First-principles data

- Ga₅AlP₆ (P3m1): HSE06 calculated electronic band gap 2.16 eV